Simulation summary

* GdCm(PO₄)₂ [I4̄m2, No. 119]: DFT (r2SCAN) site moments (Gd) 6.89 μB, site moments (Cm) -6.46 μB
* MgFeCrO₄ [Imma, No. 74]: r2SCAN+U site moments (Fe) 4.01 μB, site moments (Cr) -2.45 μB